the aqueous cleavage of the Si-As bond of SiF3-AsH2 (a cluster model of arsenic-doped silicon) by water, 3 further explicit waters, in pure water, associative path
functional: ωB97M-V/SMD//B3LYP-D4
remark: this method missed its lab check
gas-phase electronic part of the Gibbs energy barrier at 25 °C: 55.9 kJ/mol
continuum solvation part of the Gibbs energy barrier at 25 °C: -39.3 kJ/mol
zero-point part of the Gibbs energy barrier at 25 °C: -5.6 kJ/mol
thermal enthalpy part of the Gibbs energy barrier at 25 °C: -1.5 kJ/mol
entropic (-TΔS) part of the Gibbs energy barrier at 25 °C: 46.0 kJ/mol